{"compound": "GaIn3P4", "space_group": "P-43m", "method": "r2SCAN", "field gradient's asymmetry (P)": 0.00}